Simulation summary

BLYP run on ordered Hg₀.₅Zn₀.₅S₀.₇₅Se₀.₂₅ (Cm, no. 8), Bi substitutional on Se (Bi(Se)), site fraction 1/4 finished: calculated occupied-unoccupied gap = 0.000 eV